First-principles data

Task: estimate the LDA result for Sb substituting for Si (site 5 of 5) in CaSi2O5 (space group P-1) (1 in 8) (remark: doubtful: it includes the strain energy of another functional's geometry).
Answer: substitutional energy 7.14 eV

Q: What does GGA-PBEsol give for Pt₂SnSi₂ (space group No. 194)?
A: The electronic density of states near the Fermi level (within about 0.4 eV) is 0.304 states/eV per atom.

Task: estimate the GGA-PBEsol result for the (010) surface of SnZnGe2O6 (space group C2/c) (10.2 Å film).
Answer: E_surf 0.53 J/m^2

Task: estimate the GGA-PBEsol result for Ta5W4Pd (space group P4/mmm).
Answer: c33 368.4 GPa, c44 65.39 GPa, polycrystalline Poisson's ratio ν (Hill average) 0.364, polycrystalline longitudinal elastic wave velocity v_l 4.479 km/s, transverse acoustic velocity v_T in polycrystalline form 2.068 km/s and elastic Debye temperature θ_D 272.3 K